Calculated properties

| crystal | symmetry | system | measured | method | remark | result |
|---|---|---|---|---|---|---|
| potassium tetrafluoromanganate(III) | P2/c | - | - | r2SCAN+rVV10 | the magnetic order is undecided | net spin moment 0.00 μB/atom |
| layered α-lithium aluminum oxide | - | - | - | TASK | - | calculated TASK lowest direct band gap minus fundamental band gap 0.12 eV |
| neptunium rhodium arsenide Np2Rh10As7 | I4/mmm | - | - | DFT-PBE | - | formation energy from the elements -0.49 eV atom⁻¹ |
| K2MnF6 | Fm-3m | - | - | DFT-r2SCAN | - | max. atomic moment 2.43 μB; spontaneous magnetization 0.00 T; FM stabilisation energy against the most favourable competing order -1 meV per magnetic atom |
| potassium vanadium molybdenum oxide KVMoO6 | Cm | - | - | G0W0@r2SCAN, before the exciton | - | one-shot GW bandgap before subtracting the exciton binding energy 4.91 eV |
| Y3Fe2C3 | I4/mmm | - | - | DFT-r2SCAN | - | mass per unit volume 5.34 g/cm^3; formation energy with respect to competing phases 91 meV per atom; energy of cohesion 5.82 eV atom⁻¹; density of states at the Fermi energy 0.53 per eV per atom |
| silver beryllium fluoride Ag2BeF4 | P-42m | - | - | DFT-r2SCAN | - | net spin moment 0.00 μB/atom |
| gadolinium lutetium aluminum carbide GdLu5Al2C2 | P4/mmm | - | - | DFT-r2SCAN | - | net spin moment 0.00 μB/atom |
| iron trifluoride | Cmcm | - | FeF3 (R-3c): saturation magnetisation 0.004 T (300 K, weak net moment of antiferromagnet); FeF3 (pyrochlore, Fd-3m): ordered moment 3.32 μB (for Fe, neutron diffraction) | r2SCAN+U | - | max. atomic moment 4.08 μB; spontaneous magnetization 0.00 T; FM stabilisation energy against the most favourable competing order -50 meV per magnetic atom |
| Ge3HS5Cl | P1 | - | - | r2SCAN+D4 | - | formation energy from the elements -0.41 eV atom⁻¹ |
| SiAsH | R-3 | - | - | DFT-HSE06 | - | calculated energy band gap 2.77 eV |
| RbAl(SO4)2 | P-3 | - | - | DFT-HSE06 | - | calculated energy band gap 8.13 eV |
| Cs2CdGeI6 | Amm2 | - | - | DFT-r2SCAN | - | net spin moment 0.00 μB/atom |
| LiB7 | Cmmm | - | - | DFT-PBE | - | V/N 8.1 Å3/atom |
| Ni2CuGaGe | Pnma | no spin | - | DFT-r2SCAN | - | V/N 12.8 Å3/atom |
| LiIrS2 | P-3m1 | - | - | r2SCAN+rVV10 | - | V/N 15.7 Å3/atom |
| M-type LuTaO4 | C2/c | gap: G0W0 | - | the Bethe-Salpeter equation (on r2SCAN's bands, from G0W0's gap) | - | calculated lowest dipole-allowed excitonic transition energy (using the G_0W_0 gap) 5.97 eV |
| copper gallium aluminum sulfide Cu2GaAlS4 | P-42c | - | - | DFT-r2SCAN | - | V/N 18.4 Å3/atom |
| zirconium(IV) sulfide | Pnnm | - | ZrS2 (C6 (CdI2 type), P-3m1): density 3.87 g/cm³ (298 K); ZrS2 (P-3m1): cohesive energy 5.98 eV per atom (heats of formation) | DFT-PBE | - | mass per unit volume 3.75 g/cm^3; formation energy with respect to competing phases 112 meV per atom; energy of cohesion 5.56 eV atom⁻¹ |
| potassium copper hafnium selenide KCuHfSe3 | P21/m | - | - | r2SCAN+rVV10 | - | net spin moment 0.00 μB/atom |
| cesium tin triiodide | Pnma | - | - | r2SCAN+rVV10 | - | mass of iodine liberated in step 1 relative to initial sample mass 40.1 % |
| TlGeI3 | Pnma | - | - | r2SCAN+rVV10 | - | reaction energy for loss of iodine as a solid 0.47 eV atom⁻¹; mass of iodine liberated in step 1 relative to initial sample mass 28.9 % |
| MoSBr | P-1 | - | - | r2SCAN+rVV10 | - | mass per unit volume 5.47 g/cm^3; formation energy with respect to competing phases 94 meV per atom; energy of cohesion 4.35 eV atom⁻¹ |
| (HNO3)2(Cl2) | P21/c | - | - | r2SCAN+D4 | - | V/N 14.8 Å3/atom |